Simulation summary

We ran DFT-r2SCAN on the CsCl-type NiAl Σ9 (221)[11̄0] symmetric tilt grain boundary with interstitial C (solute coverage of 4.06 nm⁻²) (remark: a lower structure may exist) and found that its smallest distance between an carbon atom and any nickel atom is 1.90 Å, its smallest distance between an carbon atom and any aluminum atom is 2.00 Å, its Bader charge on the carbon solute is -2.30 e and its extra boundary-normal displacement of the grains compared with the clean boundary (positive = expansion) is 0.09 Å.